{"formula": "Y2Sc4AsS5", "sg": "P1, No. 1", "xc": "r2SCAN meta-GGA", "transverse speed of sound in a polycrystal [km/s]": 3.642, "elastic Debye temperature [K]": 448.5}
{"formula": "RuNiAl2", "sg": "P4/mmm, No. 123", "xc": "AM05", "density of states within about 0.4 eV of the Fermi level [states/eV per atom]": 0.280}